Computed values

DFT (PBEsol) gives the band of the O-H stretch of weakly hydrogen-bonded OH bonded to Hf (one mode per cell) at the reacting site before the step O-Hf(C5H5)(OH)2* + H2O → O-Hf(OH)3* + CpH (earlier: HfCp(NMe2)3 binds at O-H and loses NMe2 as HNMe2, then H2O replaces the grafted group's NMe2 with OH, releasing HNMe2 (twice)) on α-cristobalite SiO2(101) with a single-silanol density of 4.9 nm⁻² (cell area 1.6 nm²) (remark: such values missed their lab check in r2SCAN+rVV10) a ν̃_harm of 3515 cm⁻¹.